First-principles data

DFT-r2SCAN run on C15 ZrMo2 (space group Fd-3m) finished: mean Bader basin volume (Zr) = 14.9 Å³, mean Bader basin volume (Mo) = 20.0 Å³